DFT results

Bi5Pd6Ca3 [Immm]
functional: r²SCAN
magnetic moment: 0.00 μB/atom

Ca3LaSb3 [P213]
functional: r2SCAN+rVV10
magnetic moment: 0.00 μB/atom

ordered Sn0.5Ge0.5O2 [Cmmm]
functional: r²SCAN
magnetic moment: 0.00 μB/atom

AlNaTe2 [I4/mcm]
functional: r²SCAN
magnetic moment: 0.00 μB/atom

Th2S3-type titanium(III) oxide [Pnma]
functional: r²SCAN
magnetic moment: 0.00 μB/atom

PbTi3C [Cmcm]
functional: r²SCAN
magnetic moment: 0.00 μB/atom

zinc-blende beryllium selenide
functional: r2SCAN+rVV10
magnetic moment: 0.00 μB/atom

Mo6CeS8 [R-3]
functional: r2SCAN+rVV10
remark: the magnetic order is undecided
magnetic moment: 0.00 μB/atom

Ba3Nb4O12 [Im-3m]
functional: r²SCAN
magnetic moment: 0.00 μB/atom

barium iodide [Fm-3m]
functional: r²SCAN
magnetic moment: 0.00 μB/atom

Sn3Mn2O8 [P6_3mc]
functional: r2SCAN+U
magnetic moment: 0.00 μB/atom

Al3Fe4Ge [Pmmm]
functional: r²SCAN
magnetic moment: 0.00 μB/atom